Calculated properties

tetragonal Mn2CuAl3 in P4/mmm was studied in r²SCAN+SOC, where its magnetocrystalline anisotropy K equals 0.016 MJ/m³ and its magnetic anisotropy energy (MAE) equals 0.0040 meV per magnetic atom.
Within r²SCAN+SOC, cubic Ba2TaMoO6 in Fm-3m is found to have a magnetocrystalline anisotropy K of 0.15 MJ/m³ and a magnetic anisotropy energy (MAE) of 0.13 meV per magnetic atom.
Within r²SCAN+SOC, Au2MnAl in P4/mmm is found to have a magnetocrystalline anisotropy K of 0.85 MJ/m³ and a magnetic anisotropy energy (MAE) of 0.34 meV per magnetic atom.
Within r²SCAN+SOC, hexagonal Zr2Fe3Al in P63/mmc is found to have a magnetocrystalline anisotropy K of 0.38 MJ/m³ and a magnetic anisotropy energy (MAE) of 0.073 meV per magnetic atom.
Within r²SCAN+SOC, orthorhombic iron in Cmcm is found to have a magnetocrystalline anisotropy K of 0.43 MJ/m³, a magnetic anisotropy energy (MAE) of 0.032 meV per magnetic atom, a magnetic anisotropy field H_K of 0.40 T, a hardness parameter κ of 0.27 and a theoretical limit of the magnetic energy product (BH)_max of 727 kJ/m³. Experiment gives Fe (Im-3m) a magnetic anisotropy constant of 0.048 MJ/m³ (298 K).
Within r²SCAN+SOC, tetragonal LaFeSiN in P4/nmm is found to have a magnetocrystalline anisotropy K of 0.83 MJ/m³, a magnetic anisotropy energy (MAE) of 0.32 meV per magnetic atom, a magnetic anisotropy field H_K of 5.8 T, a hardness parameter κ of 2.82 and a theoretical limit of the magnetic energy product (BH)_max of 26 kJ/m³.
tetragonal Zr2CoAg in P4/mmm was studied in r²SCAN+SOC, where its magnetocrystalline anisotropy K equals 0.059 MJ/m³ and its magnetic anisotropy energy (MAE) equals 0.027 meV per magnetic atom.
tetragonal FeCuP in P4/nmm was studied in r²SCAN+SOC, where its magnetocrystalline anisotropy K equals 0.25 MJ/m³ and its magnetic anisotropy energy (MAE) equals 0.057 meV per magnetic atom.
Within r²SCAN+SOC, rhombohedral Ca3Mg2Ni13 in R-3m is found to have a magnetocrystalline anisotropy K of 0.32 MJ/m³, a magnetic anisotropy energy (MAE) of 0.038 meV per magnetic atom, a magnetic anisotropy field H_K of 3.6 T, a hardness parameter κ of 2.84 and a theoretical limit of the magnetic energy product (BH)_max of 10 kJ/m³.
monoclinic CrPd8Pt2 in C2/m was studied in r²SCAN+SOC, where its magnetocrystalline anisotropy K equals 0.11 MJ/m³ and its magnetic anisotropy energy (MAE) equals 0.11 meV per magnetic atom.
Within r²SCAN+SOC, MoFeB in Cmcm is found to have a magnetocrystalline anisotropy K of 0.57 MJ/m³ and a magnetic anisotropy energy (MAE) of 0.12 meV per magnetic atom.
rhombohedral La2CoNi3 in R-3m was studied in r²SCAN+SOC, where its magnetocrystalline anisotropy K equals 0.14 MJ/m³ and its magnetic anisotropy energy (MAE) equals 0.083 meV per magnetic atom.
Within r²SCAN+SOC, monoclinic V2MoSe6 in C2/m is found to have a magnetocrystalline anisotropy K of 0.069 MJ/m³ and a magnetic anisotropy energy (MAE) of 0.040 meV per magnetic atom.
Within r²SCAN+SOC, tetragonal Fe2Ir9Zn in P4/mmm is found to have a magnetocrystalline anisotropy K of 4.96 MJ/m³ and a magnetic anisotropy energy (MAE) of 2.6 meV per magnetic atom.
monoclinic Mn3Ga4 in C2/m was studied in r²SCAN+SOC, where its magnetocrystalline anisotropy K equals 0.032 MJ/m³ and its magnetic anisotropy energy (MAE) equals 0.0073 meV per magnetic atom.
Within r²SCAN+SOC, tetragonal FeCo2 in P4/mmm is found to have a magnetocrystalline anisotropy K of -0.53 MJ/m³ and a magnetic anisotropy energy (MAE) of -0.037 meV per magnetic atom.